| compound | space group | case | functional | result |
|---|---|---|---|---|
| rock-salt TlCl | Fm-3m, No. 225 | +2% biaxial strain in the (110) plane, other dimensions held | PET-OMat-S (machine-learned potential) | strain-induced change in total energy 3.340 meV atom⁻¹; average in-plane normal stress (+ tensile, − compressive) 0.724 GPa |
| Ta3CrAl2C2 | P3m1 | +1% biaxial strain in the (0001) plane | SevenNet-l3i5 (machine-learned potential) | strain-induced change in total energy 2.563 meV atom⁻¹; average in-plane normal stress (+ tensile, − compressive) 2.941 GPa |
| ordered Ge0.875Si0.125 | P-4m2, No. 115 | -1% uniaxial strain along [100] | PET-OMAD-S (machine-learned potential) | strain-induced change in total energy 0.763 meV atom⁻¹; uniaxial stress (tension positive) -1.107 GPa |
| LaCdPS | R-3m, No. 166 | +5.4% shear strain between [0001] and [1-100] | SevenNet-l3i5 (machine-learned potential) | strain-induced change in total energy 5.292 meV atom⁻¹; τ_shear 1.300 GPa |